DFT results

Sc2CrFeSi2C (space group Cm) | r2SCAN | largest spin moment within a sphere: 1.44 μB
monoclinic Y2Cr4Si3C3 (space group C2/c) | r2SCAN | largest spin moment within a sphere: 1.52 μB | best other order less best altermagnet: -74 meV per magnetic atom
trigonal RbCrMo2O8 (space group P-3m1) | r2SCAN+U | largest spin moment within a sphere: 2.37 μB
rhombohedral Ta2CrAl3 (space group R-3m) | r2SCAN | largest spin moment within a sphere: 2.57 μB